Calculated properties

## Cu2O (Pn-3m), Mg on Cu's site, net spin 1 μB at charge 0 and 0 μB at charge -1, in a metastable form at charge 0
r²SCAN results
remark: one charge would lose its carrier to a band; such values missed their lab check
relaxation energy in charge state 0, from the equilibrium geometry of charge state -1: 0.08 eV
S (q = 0, from the q = -1 geometry): 6.6
energy of the effective phonon mode at charge 0, 1D configuration coordinate for the 0/-1 transition: 8 meV
relaxation energy in charge state -1, from the equilibrium geometry of charge state 0: 0.07 eV
S (q = -1, from the q = 0 geometry): 5.5
energy of the effective phonon mode at charge -1, 1D configuration coordinate for the 0/-1 transition: 7 meV

## β-gallium oxide (C2/m, No. 12), oxygen vacancy next to nitrogen at the oxygen position, O sites with 4 Ga ligands, mean bond length 2.01 Å, and 3 Ga ligands, mean bond length 1.87 Å, net spin moment 0 μB when the charge is +3 and 1 μB when it is +2
r²SCAN results
remark: the pair isn't bound at some charges; one charge would lose its carrier to a band; from an extrapolated curve; such values missed their lab check
relaxation energy in charge state +3, from the equilibrium geometry of charge state +2: 1.58 eV
S (q = +3, from the q = +2 geometry): 23
relaxation energy in charge state +2, from the equilibrium geometry of charge state +3: 3.41 eV
S (q = +2, from the q = +3 geometry): 96